rev-vdW-DF2 predicts that the band of the Si-H stretch of SiH bonded to three Si (one mode per cell) at the reacting site before the step Si-H* + HfCl4 → Si-HfCl3* + HCl on Si(100)-(2×1), with one H on each dimer atom (1.2 nm² cell) has a harmonic frequency ω of 2081 cm-1.